Calculated properties

According to HSE06 on r2SCAN geometries, an In atom (neighbours O at 2.03, 2.13, 2.15, 2.15 and 2.17 Å; nearest metal Ga at 2.93 Å; 2.33 Å from the defect) at an O vacancy (charge +1; the missing O was bonded to 3 In and 1 Ga; nearest metals In at 2.1 Å, In at 2.2 Å, In at 2.3 Å, Ga at 2.3 Å and Ga at 3.3 Å) in amorphous InGaZnO4 (a-InGaZnO4) (remark: not checked against measurements; a learned potential made the glass; it may ionize in a larger cell; this method's Ga and In couplings were 30 to 70% too small in two measured radicals; the isotropic part lacks core polarization; this form is never the stable one in HSE06) has an isotropic ¹¹⁵In hyperfine coupling of 256 MHz, a principal ¹¹⁵In hyperfine value (smallest in size) of 247 MHz, a principal ¹¹⁵In hyperfine value (middle in size) of 248 MHz and a principal ¹¹⁵In hyperfine value (largest in size) of 272 MHz.